crystal, symmetry, functional, result
BaCuScTeSe2, "Cmcm, no. 63", r2SCAN with spin–orbit coupling, spin splitting ΔE_VB 0.00 meV; α (VB spin splitting) 0.00 eV Å; conduction band spin-splitting energy 0.00 meV; spin-splitting coefficient α_CB 0.00 eV Å
C10H10Cu2O12, "P21/c, no. 14", r2SCAN+rVV10, heat of formation -0.77 eV atom⁻¹